First-principles data

Q: What does optB88-vdW on rev-vdW-DF2 geometries give for an ordered monolayer of the thiol C18H38S (R-SH → RS* + ½ H2, R = octadecyl) on adsorbate-free Cu(110) surface (3.72 molecules per nm², 1 per cell) (remark: this kind of calculation missed its lab check; without the metal adatoms that real thiolates bind; such changes were mostly too negative; noisy by about 0.05 eV; a thicker slab binds a little more weakly)?
A: The overlayer-induced change in work function ΔW is -0.65 eV.

Q: What does binary-encounter-Bethe (BEB) theory on G0W0 levels//ωB97X-D3(BJ) give for gaseous AsF4 (name: arsenic tetrafluoride) (remark: not checked against measurements)?
A: The electron-impact ionization rate constant (Maxwellian EEDF, T_e = 2 eV) is 2.3e-17 m³/s, the electron-impact ionization rate constant (Maxwellian EEDF, T_e = 3 eV) is 3.4e-16 m³/s, the electron-impact ionization rate constant (Maxwellian EEDF, T_e = 5 eV) is 3.9e-15 m³/s and the electron-impact ionization rate constant (Maxwellian EEDF, T_e = 10 eV) is 3.1e-14 m³/s.

Task: estimate the PBEsol ΔSCF on HSE06 geometries result for an O atom (bonded to 1 Si at 1.61 Å and 2 Hf at 2.16 to 2.22 Å; 3.9 Å from the defect's centre; 1.0 Å into the amorphous HfO2 from the interface) at an O vacancy with added H (charge -1; 1.5 Å into the amorphous HfO2 from the interface) in a stack of a-HfO2/a-SiO2 stack (remark: atoms' shifts narrowly missed their lab check; one small model of the interface).
Answer: O 1s binding energy shift relative to the average inside the defect-free amorphous HfO2 0.64 eV, initial-state component of the O 1s binding-energy shift, referenced to the average peak position inside the pristine a-HfO2 -0.01 eV and final-state relaxation component of the oxygen 1s photoemission shift from the average line inside the amorphous HfO2 before the defect is introduced 0.65 eV

Q: What does HSE06+D3(BJ)//r²SCAN+rVV10 give for a cluster of 6 titanium atoms on a silanized, (101)-oriented α-cristobalite SiO2 substrate with 2.4 trimethylsilyloxy and 2.4 OH groups per square nanometre (lowest form found, unreacted with the surface) (remark: the same calculation in r2SCAN+rVV10 missed its lab check; may include a change of the surface itself; an atom lies within the surface; includes the cost of raising sunken adatoms to the surface; a much lower form may have been missed; rests on an intact structure that is metastable against reacting with the surface; the program warned about an electronic state; the flat form may be barely stable, or a saddle; the heaped form may be barely stable, or a saddle; the flat form isn't level)?
A: The energy gain per atom on clustering of isolated adatoms (positive if clustering is favorable) is 1.63 eV.

Q: What does r²SCAN on HSE06 geometries give for the O vacancy complexed with Si at the Hf position in ordered Hf0.5Zr0.5O2 (space group Pc, no. 7) (polar orthorhombic phase, Hf and Zr in alternate (001) planes, charge -1, spin 1/2, on the O site with 2 Hf and 1 Zr at a mean 2.11 Å, about C1 symmetry, nucleus: O with 1 Si at 1.73 Å, 1 Hf at 2.09 Å and 1 Zr at 2.28 Å, 1.73 Å from the atom with the most spin) (remark: in a test radical the isotropic part was over 25% off the all-electron value)?
A: The isotropic ¹⁷O HFCC is -18.7 MHz and the ¹⁷O dipolar hyperfine coupling T (A∥ = a_iso + 2T) is -5.34 MHz.

Task: estimate the HISS result for Al on Ge's site next to In on Ge's site in diamond-cubic Ge (space group Fd-3m) (net spin 1 μB at charge -1 and 0 μB at charge -2) (remark: the pair isn't bound at some charges; from an extrapolated curve; such barriers missed their lab check, and real ones can be far lower).
Answer: height of the crossing point above the initial-state minimum in the configuration coordinate diagram, hole capture at q = -2 0.37 eV

Q: What does rev-vdW-DF2 give for SiH2Cl adsorbed on the silicon-terminated (112) face of tetragonal WSi2 already covered with 6.4 bromine atoms per square nanometer (1.24 nm² cell) (remark: the surface itself rearranges; the layer rearranges into a higher form than its reference, and a lower one may exist; the layer has a lower arrangement that the search missed)?
A: The shortest adsorbate-surface Si-Si bond length is 2.37 Å, the Si-H bond length of the adsorbed species is 1.49 Å and the Si-Cl bond length of the adsorbed species is 2.08 Å.

Q: What does DFT-r2SCAN give for InN in the P63mc structure containing 8.9×10²⁰ tin impurities per cubic centimeter on 2.78% of the indium lattice positions (periodic array of neutral dopants, at the undoped r2SCAN lattice, no spin-orbit coupling) (remark: the same calculation in HSE06 missed its lab check)?
A: The E_F − E_VBM is 1.610 eV, the increase in the optical absorption threshold energy is 1.701 eV, the electron Drude effective mass is 0.427 m_0 and the unscreened plasma energy ħω_p is 1.70 eV.